DFT results

Formula, Space group, Case, Functional, Remark, Result
a single Sb adatom on Ti(0001), -, -, transition-state theory on RPBE with PBEsol's prefactor, "the same calculation in r2SCAN+rVV10 missed its lab check on barriers; only a scale, as the barrier is under 3 kT", rate per path of hopping in the easiest direction (25 °C) 3.6e+11 s⁻¹; rate per path of hopping in the easiest direction (100 °C) 5e+11 s⁻¹; rate per path of hopping in the easiest direction (250 °C) 7.4e+11 s⁻¹; rate per path of hopping in the easiest direction (400 °C) 9.3e+11 s⁻¹
"polar o-phase HfO2 (Pca2_1) doped with Sr on 3.12% of cation sites, with 1.56% of the O sites vacant for charge compensation and a further 3.12% vacant uncompensated", -, "σ = 0, Hf31SrO61 SQS (one configuration), monodomain, direction 1 = longest axis, direction 3 = +P defined from the fluorite structure", HSE, not checked against measurements, "piezoelectric constant d33 -2.1 pm/V; piezoelectric constant d31 -3.3 pm/V; piezoelectric constant d32 -1.6 pm/V; piezoelectric constant d15 -3.8 pm/V; piezoelectric constant d24 5.0 pm/V; piezoelectric constant d33,f of a clamped film (along c) -3.57 pm/V"
low-cristobalite SiO2(101) (single-silanol coverage: 4.9 nm⁻²), -, "band of the Si-O stretch of OH bonded to Ru and Si (one mode per cell) at the reacting site before the step O-Ru(EtCp)* + N2H4 → O-Ru(NHNH2)* + EtCpH (earlier: Ru(EtCp)(dmpd) binds at O-H and loses dmpd as Hdmpd; dmpd = 2,4-dimethylpentadienyl), cell covering 1.6 square nanometres", r2SCAN+rVV10, -, mean length of the stretching bonds 1.658 Å; Cartesian force constant between the bond's two atoms (along the bond) 21.2 eV/Å²; share of the named motion in the band 76 %
interstitial O near the interface of Al2O3 on Si(001), -, "0.6 Å into the Si from interface 2, the lower (001) face of Si against Al2O3, bonded to 2 Si at charge 0, bonded to 2 Al at charge -2", HSE, one site in one model; one charge is only metastable; not converged with the cell's size; its depth differs with its charge; this method missed its lab check; includes rebonding, mass-weighted displacement ΔQ between the charge states (0/-1) 9.8 amu^½ Å
rock-salt MgO, -, "Na–vacancy defect pair (Na_Mg–V_Mg), charge +1, spin 2, about C2v symmetry, nucleus: O with 5 Mg at 2.06 to 2.09 Å, 3.04 Å from the atom with the most spin, mean of 2 alike", HSE, -, principal ¹⁷O hyperfine value (smallest in size) -0.03 MHz; principal ¹⁷O hyperfine value (middle in size) 0.25 MHz; principal ¹⁷O hyperfine value (largest in size) -16.4 MHz; core-polarization part of the isotropic ¹⁷O hyperfine coupling 6.43 MHz
bare anatase TiO2(101), -, "surface O atom (bonded to 2 Ti, and to Al of the adsorbate; level with the adsorbate-free surface's top heavy atom) beside intact adsorbed AlMe2(OiPr), coverage 0.86 per nm²", r2SCAN ΔSCF on r2SCAN+rVV10 geometries, "its lab check passed, but had no case like this", "core-level O 1s binding energy (from the vacuum level of the adsorbate-free surface, calibrated to one measured line) 536.04 eV; core-level O 1s binding-energy shift (relative to the substrate's own line) 0.46 eV; initial-state part of the O 1s shift (relative to the substrate's own line) 0.03 eV; final-state (screening) part of the O 1s shift (relative to the substrate's own line) 0.43 eV"
C, Fd-3m, "Be on C's site next to O on C's site, charge -2, atom: O with 2 C at 1.43 Å and 1 Be at 1.59 Å, part of the defect", PBEsol ΔSCF on r2SCAN geometries, such values missed their lab check; one k-point can split like atoms by about 0.3 eV, core-level O 1s binding-energy shift (relative to interstitial O at charge 0) -0.80 eV
diamond cubic Si, -, "Au–In defect pair (Au_Si–In_Si), lowest formation energy configuration for each q", r²SCAN, -, "relaxation volume (charge -1, Fermi level at the valence band top) 13.9 Å³; relaxation volume (charge -1, Fermi level at the conduction band bottom) 16.7 Å³; slope of the formation energy with tensile biaxial strain in the (001) plane (charge -1, Fermi level at the valence band top, minimum over orientations) -145 meV/%; slope of the formation energy with tensile biaxial strain in the (001) plane (charge -1, Fermi level at the valence band top, maximum over orientations) -86 meV/%; slope of the formation energy with tensile strain under uniaxial stress along [110] (charge -1, Fermi level at the valence band top, minimum over orientations) -149 meV/%; slope of the formation energy with tensile strain under uniaxial stress along [110] (charge -1, Fermi level at the valence band top, maximum over orientations) 12 meV/%"
"SiMe2(NMe2)2 adsorbed on aminated monoclinic HfO2(001), with 3.8 bridging NH2 and 3.8 bridging OH per nm²", -, "coverage 0.95 per nm², intact", ωB97M-V//r2SCAN+rVV10, "not checked against measurements; the surface is metastable, as it has a lower form", adsorption energy (negative if bound) -0.89 eV
OsAl, "Pm-3m, No. 221", substitutional Sb impurity at the Al site (Sb_Al), RPBE on r2SCAN geometries, not checked against measurements, solution energy (against bulk Sb and bulk Al) 1.90 eV
the gas-phase ligand exchange SnH(CH3)3 + BH3 → SnH2(CH3)2 + BH2CH3, -, -, transition-state theory with Eckart tunneling on PW6B95-D3(BJ)//ωB97X-D3(BJ), not checked against measurements, "log10 of the rate constant in cm³ molecule⁻¹ s⁻¹ (100 °C, high-pressure limit) -16.2; log10 of the rate constant in cm³ molecule⁻¹ s⁻¹ (200 °C, high-pressure limit) -15.5; log10 of the rate constant in cm³ molecule⁻¹ s⁻¹ (300 °C, high-pressure limit) -15.0; log10 of the rate constant in cm³ molecule⁻¹ s⁻¹ (400 °C, high-pressure limit) -14.7"
Cu, "Fm-3m, No. 225", "random distribution of Ga on the Cu sublattice, 2.9 for every 100 atomic sites of the perfect crystal", LDA on PBEsol geometries, -, density of states at the Fermi level 0.29 states/(eV atom)